LAK run on Nb replacing Hf in a stack of amorphous HfO2 and amorphous SiO2 between TiN(001) electrodes, O excess 1.7 nm⁻², 2.6 Å from the electrode's outer plane at interface 1 (with the amorphous HfO2), at a site bonded to 1 N + 6 O, 8.6×10¹³ per cm² (remark: one site in one model; not checked against measurements) finished: formation energy at the electrode's Fermi level (against bcc Nb and hcp Hf) = 2.66 eV
r²SCAN run on Ti_Al in the TiN(001)/a-Al2O3/TiN(001) stack with 5.2 excess O per nm², 9.4 Å from the electrode's outer plane at interface 1, in the amorphous Al2O3, at a site bonded to 4 O, 8.6×10¹³ per cm² (remark: one site in one model; includes a wider rearrangement of the stack; a lone defect's would differ; not checked against measurements) finished: formation energy at the electrode's Fermi level (against hcp Ti and fcc Al) = 0.32 eV
HSE run on interstitial O in a stack of monoclinic HfO2(010) between TiN(001) electrodes with 3.7 more O per nm², 6.7 Å from the electrode's outer plane at interface 1, in the monoclinic HfO2, 9.4×10¹³ per cm² (remark: one site in one model; a lone defect's would differ; only one void was searched; not checked against measurements) finished: formation energy at the electrode's Fermi level (against O2 molecules) = -0.84 eV
r²SCAN run on La_Si in the TaN(001)/a-SiO2/TaN(001) stack with 4.0 excess O per nm², 9.6 Å from the electrode's outer plane at interface 1, in the amorphous SiO2, at a site bonded to 4 O, 8.0×10¹³ per cm² (remark: one site in one model; the defect moves or rebonds away from this site; a lone defect's would differ; not checked against measurements) finished: formation energy at the electrode's Fermi level (against double hcp La and Si) = -0.89 eV
LAK run on interstitial F atom in a symmetric Ru(0001)/amorphous Al2O3/Ru(0001) structure, 8.2 Å from the electrode's outer plane at interface 1, in the amorphous Al2O3, 10.5×10¹³ per cm² (remark: one site in one model; includes a wider rearrangement of the stack; a lone defect's would differ; far spins add noise; only one void was searched; not checked against measurements) finished: formation energy at the electrode's Fermi level (against F2 molecules) = -4.30 eV